wurtzite ZnO, Ca-on-Zn substitution (Ca(Zn)), uncharged by r²SCAN → Ca-O bond length (3 nearest O atoms) 2.19 angstrom, Ca–O bond-stretching force constant (3 nearest O neighbours) 7.0 eV/Å², 4th shortest Ca–O interatomic distance 2.22 angstrom, Ca–O stretching force constant for the 4th nearest O atom 5.9 eV/Å²
Mg1 O1 (space group Fm3̄m), Ca-on-Mg substitution (Ca(Mg)), uncharged by HSE → Ca-O bond length (6 nearest O atoms) 2.21 angstrom, Ca–O bond-stretching force constant (6 nearest O neighbours) 5.2 eV/Å²